hybrid DFT (HSE06) predicts that MnNiCu2 (space group I-4m2) has a calculated band gap E_g of 0.00 eV.
LDA+SOC predicts that Ag substituting for V in V (space group Im-3m) (1 in 54) has a DOS near E_F (about ±0.4 eV) of 1.429 states/eV per atom.